formula & case & method & remark & result \\
\hline
OSG (SiCOH) with two methyl groups per three Si atoms (modeled as Si$_{27}$C$_{18}$O$_{45}$H$_{54}$) & one He atom, static geometry at the minimum-energy site of one simulation cell, centre 2.35 Å from the closest atom of the guest-free glass, closest contact He···H = 2.47 Å & r²SCAN+rVV10 & the glass is a bond-switching model & highest harmonic frequency of the guest (host atoms fixed) 140 cm-1; 2nd highest harmonic vibrational wavenumber of the guest in the rigid glass 100 cm-1; 3rd largest harmonic wavenumber of the guest species with the host immobilized 60 cm-1 \\
SiO$_{2}$ (amorphous, low density) & one H2 molecule, single-cell bottleneck in a ring containing 8 silicon and 8 oxygen atoms, center-to-nearest-atom distance 2.79 Å in the pristine glass, closest approach 2.58 Å between H and O, evaluated at the transition state & r²SCAN+rVV10 & the glass is a bond-switching model & highest harmonic frequency of the guest (host atoms fixed) 4390 cm-1; 2nd highest harmonic vibrational wavenumber of the guest in the rigid glass 350 cm-1; 3rd largest harmonic wavenumber of the guest species with the host immobilized 240 cm-1; harmonic wavenumber ν̃ of the 4th highest guest mode in a rigid glass matrix 190 cm-1 \\